{"compound": "zincite (zinc oxide)", "system": "Tc-on-Zn substitution, charge +3, spin 1, about C3v symmetry, nucleus: Tc with 5 O at 1.83 to 2.11 Å, part of the defect and with the most spin", "method": "hybrid DFT (HSE06)", "remark": "transition-metal guests' couplings missed their lab check; the orbital term is left out, and may be large", "isotropic hyperfine coupling constant a_iso of ⁹⁹Tc [MHz]": -326, "⁹⁹Tc dipolar hyperfine constant b (A∥ = a + 2b) [MHz]": 63.8}